At the HSE06 on r2SCAN geometries level, a Ga atom (bonded to 4 O; 3.58 Å from the defect) at an O vacancy with one H 2.0 Å away (charge -1; as H on metal; the missing O was bonded to 3 In; the metals nearest to the vacant site are In at 1.7 Å, In at 1.7 Å, In at 2.2 Å, Ga at 3.6 Å and Ga at 3.6 Å) in amorphous In-Ga-Zn-O (In:Ga:Zn = 3:1:2) (remark: such values missed their lab check; a learned potential made the glass; metals trap two of the electrons, and in HSE06 such forms are almost never as stable as charge +1) shows a gallium-71 quadrupolar coupling C_Q of -10.0 MHz.
At the LAK on r2SCAN geometries level, a Ga atom (bonded to 5 O; to 4 O without the defect; 2.54 Å from the defect) at interstitial H (charge -1; as a hydroxyl; nearest metals Ga at 2.5 Å, Ga at 2.5 Å, Ga at 2.6 Å, Ga at 3.0 Å and Ga at 3.1 Å) in a-Ga-Zn-O (cation ratio Ga:Zn = 2:1) (remark: such values missed their lab check; a learned potential made the glass; metals trap two of the electrons; includes a lasting rearrangement of the glass) shows a gallium-71 quadrupolar coupling C_Q of -7.8 MHz.
According to r2SCAN with semicore states, a Ga atom (bonded to 5 O at 1.83 to 2.10 Å) in amorphous In-Ga-Zn-O (In:Ga:Zn = 2:3:1) (non-defective cell, melt-quench realization 8) (remark: such values missed their lab check; a learned potential made the glass) has a gallium-71 quadrupolar coupling C_Q of -28.1 MHz.
According to r2SCAN with semicore states, a Ga atom (bonded to 4 O at 1.83 to 1.85 Å) in a-Ga-Zn-O (cation ratio Ga:Zn = 1:5) (non-defective cell, melt-quench realization 3) (remark: such values missed their lab check; a learned potential made the glass) has a gallium-71 quadrupolar coupling C_Q of 12.9 MHz.